formula; functional; remark; thermal conductivity at room temperature from Allen-Feldman theory [W m-1 K-1]; α(300 K) [mm²/s]
amorphous Si₀.₃₂C₀.₅₇H₀.₁₁ (mass density 2.362 g cm⁻³); r2SCAN+rVV10; "a learned potential made the glass; this method failed its lab check; its conductivities tend to be low"; 0.998; 0.532
amorphous Sc₂O₃-Al₂O₃-HfO₂ (molar ratio 27.9:27.1:45); r2SCAN+rVV10; "a learned potential made the glass; this method failed its lab check; its conductivities tend to be low"; 1.01; 0.400
amorphous SiO₂-Y₂O₃-Al₂O₃ (molar ratio 78.8:14.5:6.7); r2SCAN+rVV10; "a learned potential made the glass; this method failed its lab check; its conductivities tend to be low"; 0.803; 0.411
amorphous C₈₃N₇Si₁₀ (mass density 3.096 g cm⁻³); r2SCAN+rVV10; "a learned potential made the glass; the glass is under strong stress; this method failed its lab check; its conductivities tend to be low"; 1.72; 0.812
amorphous In₂O₃-Ga₂O₃-SiO₂ (molar ratio 64.5:17.3:18.2); r2SCAN+rVV10; "a learned potential made the glass; this method failed its lab check; its conductivities tend to be low"; 0.732; 0.297
amorphous SnO₂-doped Ga₂O₃ (19.8 mol% SnO₂); r2SCAN+rVV10; "a learned potential made the glass; this method failed its lab check; its conductivities tend to be low"; 0.904; 0.350
amorphous Al₀.₅₃Mg₀.₄₇O₁.₁₄N₀.₀₉; r2SCAN+rVV10; "a learned potential made the glass; this method failed its lab check; its conductivities tend to be low"; 1.49; 0.599
amorphous B₅₈C₆Si₃₆ (mass density 2.074 g cm⁻³); r2SCAN+rVV10; "a learned potential made the glass; this method failed its lab check; its conductivities tend to be low"; 0.753; 0.390